{"formula": "Pd2AgCu2In", "sg": "P-6m2", "case": "at 16 GPa", "xc": "MS1", "D(E) averaged from about 0.2 eV below to about 0.2 eV above EF [states/eV per atom]": 0.344}